{"formula": "Ir(111), with a quarter layer of O in fcc hollows (2×2)", "case": "Co atom (in C3CoNO4; bonded to N, 2 C and O, and to Ir of the surface) of reacted Co(CO)3(NO) (split into C2CoNO3 (on Ir) and CO (on Ir and O)), coverage 0.98 per nm²", "xc": "RPBE ΔSCF on r2SCAN+rVV10 geometries", "remark": "its lab check passed, but had no case like this; its calibration, in a metal, may not carry over; other products may be lower; less sure for a transition metal in a compound", "core-level Co 2p3/2 binding energy (from the Fermi level, calibrated to one measured line) [eV]": 778.94}
{"formula": "adsorbate-free Co (0001) facet", "case": "surface Co atom (bonded to 9 Co, and to N of the adsorbate; 0.2 Å above the adsorbate-free surface's top heavy atom) beside intact adsorbed BuNH2, areal coverage of 1.19 per square nanometer", "xc": "r2SCAN ΔSCF on r2SCAN+rVV10 geometries", "remark": "its lab check passed, but had no case like this; its calibration, in a metal, may not carry over; about the mean of a spin-split line", "core-level Co 2p3/2 binding energy (from the Fermi level, calibrated to one measured line) [eV]": 778.33}
{"formula": "bare Cu(111)", "case": "Co atom (in C6H5CoO; bonded to 6 C, and to 3 Cu of the surface) of the adsorbed product of the step CoCp(CO)2 → Co(C5H5)(CO)* + CO*, coverage 1.14 per nm²", "xc": "r2SCAN ΔSCF on r2SCAN+rVV10 geometries", "remark": "its lab check passed, but had no case like this; not fully relaxed in its magnetic state; its calibration, in a metal, may not carry over; the product may have lower forms; less sure for a transition metal in a compound", "core-level Co 2p3/2 binding energy (from the Fermi level, calibrated to one measured line) [eV]": 778.54}